r2SCAN+rVV10 with HSE06 band edges gives an Al (100) (Fm-3m) contact to ZrO2 (110) (P21/c), coincidence cell 2 (remark: this method failed a lab check: a barrier's change between two metals on one substrate) an electron barrier of 0.915 eV and a hole barrier of 4.29 eV. In the lab, Al on ZrO2 shows a Schottky barrier for electrons of 1.6 eV (film, internal photoemission). r2SCAN+rVV10 predicts that Al (100) (Fm-3m) on a NaCl (100) (Fm-3m) substrate (remark: this method failed a lab check: work of separation) has a work of separation of 0.250 J/m². HSE06 with spin-orbit coupling where it matters, at 300 K gives InZnMgBiO6 (R3) a density-of-states mass of the electrons in HSE06 of 0.27 mₑ. r2SCAN predicts that Ga4Ti8N (P4/mbm) has a volume of 15.1 Å³/atom. r2SCAN+rVV10 gives SrRuO3 (010) (Pnma) on a SrZrO3 (010) (Pnma) substrate (remark: this method failed a lab check: work of separation) a work of separation of 3.23 J/m². r2SCAN gives Ta3CoB5 (P-62c) an energy of formation of -0.65 eV/atom. r2SCAN+rVV10 gives W(110) on TiO2-ended SrTiO3(001) (cubic perovskite structure) a spacing of 2.11 Å. r2SCAN+rVV10 gives Ar (111) (Fm-3m) on a Te2O5 (001) (P21) substrate a work of separation of 0.139 J/m², a shortest distance across of 3.29 Å and an interface dipole of -0.111 eV. a dielectric-dependent hybrid+SOC predicts that the junction between KNbO3 and PbTiO3, coherently strained to (001)-oriented KNbO3 (remark: this method failed a lab check: barrier for electrons) has an electron barrier from the first layer into the second of 0.469 eV. r2SCAN+rVV10 with HSE06 band edges gives a film of BaSnO3 (100) (Pm-3m) on Sr2Nb2O7 (010) (Cmc21), coincidence cell 2 a valence offset (film less substrate) of 1.25 eV and a conduction offset (film less substrate) of -0.220 eV. r2SCAN+rVV10 gives Fm-3m Au(111) on R-3c InF3(0001) a shortest distance across of 2.36 Å and an interface dipole of -1.37 eV. r2SCAN predicts that a (221)-oriented surface of AuCu3-type Pd3Mg has a surface energy of 1.53 J/m2. G0W0@r2SCAN predicts that BiGaGe7O18 (P42nm) has a holes' onset of fast impact ionisation by G0W0 of 6.6 eV, a lifetime of electrons 15 eV above the conduction bottom by G0W0 of 6.02 fs and a calculated band gap by G0W0, as the ionisation rates use it of 2.59 eV. HSE06+SOC gives the junction between Cd0.5Zn0.5Te and Hg0.1875Zn0.5Cd0.3125Te, coherently strained to (001)-oriented Hg0.1875Zn0.5Cd0.3125Te an electron barrier from the first layer into the second of -0.263 eV, a hole barrier from the first layer into the second of -0.105 eV, a calculated first layer's gap of 1.55 eV and a calculated second layer's gap of 1.18 eV. r2SCAN+rVV10 predicts that Re (0001)/MoN (0001) (δ-MoN structure) has a work of separation of 4.08 J/m², a work of adhesion (at most twice the metal's surface energy) of 4.08 J/m², a contact angle of 74.1 degrees and a spacing of 1.06 Å. r2SCAN+rVV10 with HSE06 band edges predicts that F-43m GaAs(110) on Pnnm OsP2(101), fit 2 has a valence offset (film less substrate) of 0.000698 eV and a conduction offset (film less substrate) of -0.0703 eV.